Calculated properties

Task: estimate the DFT (PBEsol) result for rhombohedral Al7P4As3 [R3].
Answer: atomic volume 21.5 Å³ per atom

Task: estimate the DFT (PBEsol) result for tetragonal MoGeSi [P4/nmm].
Answer: wavenumber of the lowest-lying optical phonon at the Brillouin zone centre (negative if imaginary) 141.4 1/cm